DFT results

2H-WS2, H interstitial neighboring a W monovacancy (H_i–V_W), 2H, expt. lattice constants, q = -2, Cs defect symmetry
functional: RPBE
length of the defect's H-S bond: 1.362 Å